* zinc-blende InAs in F-43m, interstitial Si, charge +2, no free-carrier scattering, 1e20 defects/cm³: PBEsol (partly with r²SCAN force constants) + T-matrix and Boltzmann transport (remark: the same calculation in r2SCAN missed its lab check on dopants that give free carriers; the defect's scattering is probably a little low; the host's gap nearly or wholly closes in this functional) lattice thermal conductivity at 300 K with defect scattering from force-constant changes only (defect mass neglected) 13.9 W/(m·K)